DFT results

r2SCAN+rVV10 predicts that the reaction Si-Si + NH3 → Si-NH2 + H-Si of one molecule with one Si-Si bond in a-SiO_x with x = 1.5 (simulation cell: Si₄₄O₆₆) (at one 2.29 Å bond picked as typical, with the attacked Si bonded to 2 O and 2 Si, and the leaving Si to 1 O and 3 Si at angles of 101°, 104° and 110° to the bond, in the product) (remark: the glass is a bond-switching model) has a net Bader charge of the silicon atom under attack of 2.20 e, a QTAIM charge of the leaving Si atom of 1.86 e, a q_Bader(N of the molecule) of -1.62 e and a q_Bader(transferred H) of -0.66 e.